Calculated properties

ordered Ba₀.₅Sr₀.₅O (Cmmm, no. 65); HSE (remark: doubtful: the cell and its end members may not have kept one structure); mixing energy relative to BaO and SrO in the P42/mnm structure: 5.216 meV/atom